Calculated properties

- (V_O + F) near the interface of amorphous SiO2 with overlying monoclinic HfO2(001), z = 0.6 Å into amorphous SiO2, with z = 0 at interface 1: HSE06 hybrid DFT (remark: one site in one model; includes a wider rearrangement of the stack; its depth differs with its charge; not checked against measurements) binding energy (positive if bound) relative to interstitial F 4.7 Å into the amorphous SiO2 (Fermi level at the CBM of monoclinic HfO2) 0.61 eV